Calculated properties

formula; symmetry; functional; remark; result
orthorhombic Al4P2AsSb; Pmm2, no. 25; SevenNet-l3i5 (machine-learned potential); -; incompressibility 64 GPa
orthorhombic Sc2ZrSiO7; Cmc2_1, no. 36; GGA-PBE; doubtful; directional harmonic mean hole mass ⟨1/mh*⟩⁻¹ 1.621 m_e